otherwise hydrogen-covered silicon (111) face, gain peak (mostly the symmetric Si-H stretch of SiH3 bonded to Si) in the infrared difference spectrum (after less before, reacting groups only, field normal to the surface, 20 cm-1 line width) of the step Si2H6(g) → Si2H5* + H* (at two neighbouring top atoms (bare Si and bare Si)), 1.2 nm² supercell / r²SCAN+rVV10 (remark: the product may have lower forms) / harmonic wavenumber 2200 cm-1
near-interfacial oxygen vacancy in the HfSiO$_4$/Si(001) system, 0.9 Å into the amorphous HfSiO4 from interface 1, the upper (001) face of Si against HfSiO4, total charge 0, reaction: Si-Si + H2 → Si-H + H-Si / r²SCAN+rVV10 (remark: one path at one site in one model; not checked against measurements) / forward barrier 1.44 eV / reverse barrier 1.97 eV / reaction energy (final less initial state) -0.53 eV
quartz (O$_2$Si) (P3$_2$21), B–Cu complex (B$_\text{Si}$–Cu$_\text{i}$), spin state with total moment 1 μB for defect charge +1 and 0 μB for defect charge 0 / DD-r²SCAN (remark: one vibration describes it poorly; such barriers missed their lab check, and real ones can be far lower) / Marcus capture barrier (hole capture at charge 0) 2.23 eV
SiC (P63mc), Si on C's site at the Si core of the basal 90° Shockley partial, 4H polytype, Burgers vector 1/3⟨1-100⟩, line along ⟨11-20⟩, glide plane (0001), core structure: glide set, with the single-period reconstruction, one defect per 12.3 Å of line / r²SCAN / distance from Si to its nearest atom (in the bulk, charge 0) 2.15 Å / Löwdin charge of Si (in the bulk, charge 0) -0.21 e / relaxation volume (in the bulk, charge 0) 15.7 Å³
clean anatase TiO$_2$(101) surface, Si atom (bonded to 2 N and 2 C) of intact adsorbed SiMe2(NMe2)2, coverage 0.86 × 10¹⁴ cm⁻² / HSE06 ΔSCF on r²SCAN+rVV10 geometries (remark: its lab check passed, but had no case like this) / core-level Si 2p3/2 binding energy (from the vacuum level of the adsorbate-free surface, calibrated to one measured line) 107.06 eV
β-Si$_3$N$_4$(0001) surface with 6.0 NH$_2$/nm² and 6.0 NH/nm², reaction N-H* + Si(NCO)4 → N-Si(NCO)3* + HNCO (first ligand exchange), 1.50 nm² surface cell / transition-state theory on r²SCAN+rVV10 (remark: this method missed its lab check on barriers) / log10 of the rate constant of crossing the barrier in s⁻¹ (from the adsorbed state, 300 °C) 10.6 / log10 of the rate constant of crossing the barrier in s⁻¹ (from the adsorbed state, 400 °C) 10.9
oxidation of the Si–Si bond in the silicon cluster model Si(OH)$_3$-Si(SiH$_3$)$_3$ by HO$_2$⁻ in aqueous solution, stepwise oxidative pathway, 1 M etchant, 3 added explicit waters / ωB97M-V/C-PCM//B3LYP-D4 (remark: this method missed its lab check) / Gibbs energy of the reactant complex relative to the separated reactants (25 °C) -25.7 kJ/mol / Gibbs energy of the first transition state relative to the separated reactants (Si-O forms and H transfer, 25 °C) 13.8 kJ/mol / Gibbs energy of the intermediate relative to the separated reactants (adduct, 25 °C) -12.5 kJ/mol / Gibbs energy of the second transition state relative to the separated reactants (Si-O forms, Si-Si breaks, O-O breaks and H transfer, 25 °C) 1.3 kJ/mol / Gibbs energy of the product complex relative to the separated reactants (25 °C) -528.0 kJ/mol
surface reaction SiH(CH$_3$)$_3$(ads) → Si(CH$_3$)$_3$(ads) + H(ads) on Cp-covered Mo(110) (2.3 Cp nm⁻²), 1.75 nm² surface supercell / harmonic transition-state theory on r²SCAN+rVV10//rev-vdW-DF2 (remark: the same calculation in rev-vdW-DF2 missed its lab check on clean surfaces' barriers; any barrier to entering the layer is left out; may be too fast, as any rise to the separated fragments isn't counted) / log10 of the reaction probability per collision from the gas (300 °C, if the layer doesn't block it) 0.0
sapphire (Al$_2$O$_3$), Ge–La complex (Ge$_\text{Al}$–La$_\text{Al}$), charge +2, spin 1/2, about C1 symmetry, nucleus: O with 3 Al at 1.87 to 1.94 Å, 1 O at 2.09 Å and 1 La at 2.21 Å, 2.09 Å from the atom with the most spin / r²SCAN on HSE06 geometries (remark: in a test radical the isotropic part was over 25% off the all-electron value) / isotropic ¹⁷O hyperfine coupling a -83.1 MHz / axial ¹⁷O hyperfine coupling b (A∥ = a + 2b) -58.1 MHz
hydrogenated amorphous silicon-carbon alloy (a-SiC:H) with 42 at.% H (model composition Si$_{40}$C$_{44}$H$_{60}$), reaction Si-H + HBr → Si-Br + H2 of one molecule with one Si-H bond, for one typical 1.48 Å Si–H bond, with the attacked Si bonded to 1 H, 1 C and 2 Si, and the leaving H to 1 Si / r²SCAN on r²SCAN+rVV10 geometries (remark: barely checked against measurements; the glass is a bond-switching model; other bonds change too; probably about 0.2 eV too low, to judge by coupled cluster on molecules; the highest of 2 saddles; the molecule is no longer intact at the start; a higher saddle may lie on the way) / activation barrier (from the molecule's lowest state beside the bond) 1.98 eV
organosilicate glass (SiCOH) with one methyl group to three Si (modelled as Si30C10O55H30), reaction Si-CH3 + CH3OH → Si-OCH3 + CH4 of one molecule with one Si-CH3 bond, at one 1.83 Å bond picked as typical, with the attacked Si bonded to O at 1.61, O at 1.62, O at 1.64 and C at 1.83 Å, and the leaving C to 3 H and 1 Si at angles of 110°, 111° and 112° to the bond / r²SCAN+rVV10 (remark: this method missed its lab check on reaction energies; the glass is a bond-switching model) / reaction energy (from the free gas and the empty glass, with the by-product removed to the gas, negative if favourable) -1.27 eV
gas-phase dissociative ionization e⁻ + La(NH2)(NMe2)2 → La(NMe2)2⁺ + NH2 + 2 e⁻ / r²SCAN-D4//ωB97X-D3(BJ) (remark: not checked against measurements) / thermochemical threshold energy at 0 K 8.37 eV
Hf (P63/mmc), C trapped at a vacancy, C next to 6 Hf / r²SCAN (remark: not checked against measurements; a site further from the vacancy may bind it more) / binding energy of interstitial C to the vacancy (positive if they attract, without zero-point energy) -0.06 eV / binding energy of interstitial C to the vacancy (positive if they attract, with zero-point energy) -0.06 eV
N-adsorbed Rh(100) (θ = 0.9 N/nm², initially adsorbate-free surface), reaction 1/2 N2(g) → N(surface), surface unit cell of 1.15 nm² / r²SCAN+rVV10 (remark: this method missed its lab check; its electronic state is in doubt) / mean reaction energy (from zero up to this coverage) -0.71 eV
ordered Hf$_{0.5}$Zr$_{0.5}$O$_2$ (Cmmm), interstitial Zn atom / DD-RSH-CAM (remark: a lower state may be missing; a charge may not be stable; this method missed its lab check) / transition level below conduction band (+2/+1) 0.71 eV / transition level below conduction band (+1/0) 0.51 eV
amorphous gallium zinc oxide with an atomic Ga:Zn ratio of 2:1, Ga atom (bonded to 4 O; 3.06 Å from the defect) at an O vacancy with one H 3.6 Å away (charge -1; as H on metal; the missing O was bonded to 2 Ga and 1 Zn; the metals nearest to the vacant site are Ga at 1.5 Å, Ga at 1.6 Å, Zn at 2.1 Å, Ga at 3.2 Å and Ga at 3.2 Å) / r²SCAN (remark: not checked against measurements; a learned potential made the glass; metals trap two of the electrons; includes a lasting rearrangement of the glass; without the cell's charged background, about 0.2 eV higher per unit of positive charge; with the core hole its sign may differ) / initial-state Ga 1s binding-energy shift (relative to its element's mean in the defect-free film) 0.04 eV / initial-state Ga 1s binding-energy shift (relative to the same atom without the defect) -0.04 eV